DFT results

- amorphous Nb54Ti30Si16 oxide: r²SCAN+rVV10 (remark: a learned potential made the glass) density 3.755 g/cm³, Young's modulus 73.7 GPa, mean coordination of the cations 5.14, mean bond length 1.891 Å, formation energy -2.96 eV/atom
- a-In-Ga-Ge-O (cation ratio In:Ga:Ge = 50:42:8): r2SCAN (remark: a learned potential made the glass) static dielectric constant 14.2
- a-Hf-Al-Y-Ta-O (cation ratio Hf:Al:Y:Ta = 33:30:24:13): r²SCAN+rVV10 (remark: a learned potential made the glass) density 6.756 g/cm³, Young's modulus 139 GPa, mean coordination of the cations 5.90, mean bond length 2.085 Å, formation energy -3.53 eV/atom
- a-S-Sb-Ge (36 at.% Sb and 22 at.% Ge, balance S): r²SCAN+rVV10 (remark: a learned potential made the glass) density 4.405 g/cm³, Young's modulus 27.8 GPa, mean coordination 2.85, mean bond length 2.523 Å, formation energy -0.104 eV/atom
- a-Hf-Al-Te-O (cation ratio Hf:Al:Te = 81:8:11): r²SCAN+rVV10 (remark: a learned potential made the glass) density 8.654 g/cm³, Young's modulus 140 GPa, mean coordination of the cations 6.13, mean bond length 2.085 Å, formation energy -3.40 eV/atom
- a-(Hf$_{0.6}$Si$_{0.4}$)O$_{2}$: r²SCAN with HSE06's shift (remark: a learned potential made the glass) computed Tauc gap 6.00 eV, refractive index at 633 nm 1.842
- a-Se-Ge-As-Te (25 at.% Ge, 14 at.% As and 6 at.% Te, balance Se): r²SCAN with HSE06's shift (remark: a learned potential made the glass; this method failed a lab check: Tauc gap, between like materials) computed Tauc gap 1.35 eV
- a-Ta-Ga-Ti-Nb-O (cation ratio Ta:Ga:Ti:Nb = 58:19:16:7): r²SCAN with HSE06's shift (remark: a learned potential made the glass) computed Tauc gap 4.44 eV, refractive index at 633 nm 2.134
- a-Si$_{32.6}$Y$_{6.1}$La$_{2}$O$_{23.1}$N$_{36.2}$: r²SCAN+rVV10 (remark: a learned potential made the glass) density 3.504 g/cm³, Young's modulus 155 GPa, mean coordination of the cations 4.53, mean bond length 1.916 Å, formation energy -1.94 eV/atom
- amorphous Zr-Cu alloy (33 at.% Cu, balance Zr): r2SCAN (remark: a learned potential made the glass) density 7.029 g/cm³, mean coordination 12.2, mean bond length 3.016 Å, formation energy -0.00368 eV/atom
- a-Se-Sb-Ge-P (31 at.% Sb, 23 at.% Ge and 7 at.% P, balance Se): r²SCAN+rVV10 (remark: a learned potential made the glass) density 5.182 g/cm³, Young's modulus 29.4 GPa, mean coordination 2.95, mean bond length 2.589 Å, formation energy -0.0515 eV/atom
- a-Ti-Zr-Pb-O (cation ratio Ti:Zr:Pb = 57:23:20): r²SCAN+rVV10 (remark: a learned potential made the glass) density 5.374 g/cm³, Young's modulus 92.9 GPa, mean coordination of the cations 5.87, mean bond length 2.121 Å, formation energy -3.11 eV/atom
- a-Al-Ca-Si-B-O (cation ratio Al:Ca:Si:B = 43:25:25:7): r²SCAN+rVV10 (remark: a learned potential made the glass) density 2.733 g/cm³, Young's modulus 84.8 GPa, mean coordination of the cations 4.58, mean bond length 1.942 Å, formation energy -3.16 eV/atom
- a-SiC$_{0.825}$N$_{0.675}$ (ρ = 2.444 g/cm³): r2SCAN (remark: a learned potential made the glass) static dielectric constant 10.6
- amorphous Hf71Si24Zr5 oxide: r2SCAN (remark: a learned potential made the glass) static dielectric constant 13.6
- a-Zr-Ta-Nb-O (cation ratio Zr:Ta:Nb = 58:25:17): r2SCAN (remark: a learned potential made the glass) static dielectric constant 23.8